Computed values

LDA predicts that trigonal As2O6Sr [P-31m, #162] has a volume of 12.2 Å³ per atom.